DFT results

According to PBEsol, the band of the antisymmetric N-H stretch of hydrogen-bonded NH2 bonded to Hf and Si (one mode per cell) at the reacting site after the step N-H* + Hf(OMe)4 → N-Hf(OMe)3* + MeOH on β-Si3N4(0001) with NH2 and NH coverages of 6.0 and 6.0 nm⁻² (1.5 nm² supercell) (remark: such values missed their lab check in r2SCAN+rVV10; the product may have lower forms) has a harmonic wavenumber of 3368 cm-1.
According to PBEsol, the band of the bend of SiH bonded to two Cl and Si (the higher in wavenumber of 2 such; one mode per cell) at the reacting site after the step SiH2Cl2(g) → SiHCl2* + H* (at the two atoms of one dimer (bare Si and bare Si)) on clean Si0.75Ge0.25(001)-2×1 (2.4 nm² cell) (remark: the product may have lower forms) has a harmonic wavenumber of 736 cm-1.
According to r2SCAN+rVV10, the band of the Si-H stretch of SiH bonded to three Si (one mode per cell) at the reacting site after the step N-H* + SiMe3(NMe2) → N-SiMe3* + HNMe2 on Si(100)-(2×1), with one NH2 and one H on each dimer, and every NH2 on the same side of the row (1.2 nm² cell) (remark: the product may have lower forms) has a harmonic wavenumber of 2149 cm-1, an anharmonic wavenumber (Morse estimate) of 2069 cm-1 and a harmonic wavenumber with D in place of H of 1545 cm-1.
According to r²SCAN, the hydrogen–silicon complex (H_{i}–Si_{Ge}) in Ge (at the measured lattice, charge -1, C3v symmetry, local vibrational mode: the 2nd highest of 3, a bend or wag of H across its bond to Si, 2-fold degenerate) (remark: the cell may be too small) has a harmonic wavenumber of 819 cm-1, a harmonic wavenumber (64-site cell, one k-point) of 835 cm-1 and a harmonic wavenumber (D in place of the defect's H) of 585 cm-1.
According to r²SCAN, the strontium–carbon complex (Sr_{Hf}–C_{O}) in HfZrO4 (space group Pc) (polar orthorhombic phase, Hf and Zr in alternate (001) planes, charge +4, at a 3-fold site of O, C1 symmetry, local vibrational mode: the 5th highest of 5, mostly of atoms other than the defect's C) (remark: its lab check passed, but had no case like this; the structure changed as it relaxed; may lie within the host's longitudinal optical band) has a harmonic wavenumber of 796 cm-1 and a harmonic wavenumber (¹³C in place of ¹²C at the defect's C) of 795 cm-1.
According to r²SCAN, Al on Si's site next to B on Si's site in 4H-SiC (space group P63mc) (4H polytype, charge -1, Cs symmetry, local vibrational mode: the 3rd highest of 3, mostly of atoms other than the defect's B, in a phonon gap) (remark: its lab check passed, but had no case like this) has a harmonic wavenumber of 702 cm-1 and a harmonic wavenumber (¹³C in place of ¹²C at a C 1.60 Å from the defect's B) of 688 cm-1.
According to RPBE at r2SCAN's lattice, the fluorine–carbon complex (F_{O}–C_{Si}) in quartz (SiO2) (space group P3221) (charge +1, C1 symmetry, local vibrational mode: the 2nd highest of 4) (remark: its lab check passed, but had no case like this) has a harmonic wavenumber of 1451 cm-1.
At the r²SCAN level, a nitrogen antisite on the gallium site in GaN (charge +2, Cs symmetry, local vibrational mode: the 4th highest of 7, mostly of atoms other than the defect's N, in a phonon gap) (remark: its lab check passed, but had no case like this) shows a harmonic wavenumber of 484 cm-1 and a harmonic wavenumber (¹⁵N in place of ¹⁴N at the defect's N) of 484 cm-1.
At the HSE06 at r2SCAN's lattice level, the tin–silicon complex (Sn_{Hf}–Si_{Hf}) in monoclinic HfO2 (charge 0, C1 symmetry, local vibrational mode: the highest of 3, mainly a stretch of O-Si) (remark: its lab check passed, but had no case like this) shows a harmonic wavenumber of 898 cm-1.
According to HSE06 at r2SCAN's lattice, the hydrogen–hafnium complex (H_{i}–Hf_{Al}) in alpha-Al2O3 (space group R-3c) (charge -1, C1 but nearly C3 symmetry, local vibrational mode: the 2nd highest of 3) has a harmonic wavenumber of 1203 cm-1.
According to r2SCAN+rVV10, the band of the Al-N stretch of NH2 bonded to Al (mixed with the motion of the slab's own bonds; 2 modes per cell) at the reacting site before the step N-H* + SiMe3(NMe2) → N-SiMe3* + HNMe2 on (10-10) surface of AlN with one NH2 group bonded to each outermost aluminum and one hydrogen atom to each outermost nitrogen (0.9 nm² supercell) has a harmonic wavenumber (intensity-weighted mean) of 733 cm-1 and a harmonic wavenumber with D in place of H of 706 cm-1.
According to RPBE at r2SCAN's lattice, the vacancy–silicon complex (v_{In}–Si_{Ga}) in InGaZnO4 (space group P2/m) (Ga and Zn ordered in rows, charge -2, C1 symmetry, local vibrational mode: the 2nd highest of 4, mainly a stretch of O-Si) (remark: its lab check passed, but had no case like this) has a harmonic wavenumber of 873 cm-1.